DFT results

TaNb2W5 (Amm2) was studied in PBEsol, where its volume per atom equals 16.3 A^3/atom.